DFT-PBEsol gives MoTi2Hf (F-43m, #216) a modulus of elasticity in shear of 19 GPa and a Young's modulus E of 55 GPa.